With an optimally tuned hybrid (PBE-based, with a spin-orbit correction), we obtain for AgRhP2Se6 (space group P-31c, No. 163) a calculated smallest vertical gap minus fundamental gap at the optimally tuned hybrid level of 0.08 eV.

With an optimally tuned hybrid (PBE-based, with a spin-orbit correction), we obtain for RbPF6 (space group P6_3/mmc, No. 194) a calculated smallest vertical gap minus fundamental gap at the optimally tuned hybrid level of 0.00 eV.

With an optimally tuned hybrid (PBE-based, with a spin-orbit correction), we obtain for Pb2ZnWO6 (space group R3) a calculated smallest vertical gap minus fundamental gap at the optimally tuned hybrid level of 0.25 eV.

Calculations on Hg3(AsO4)I (space group Pc, No. 7) with an optimally tuned hybrid (PBE-based, with a spin-orbit correction) yield a calculated smallest vertical gap minus fundamental gap at the optimally tuned hybrid level of 0.08 eV.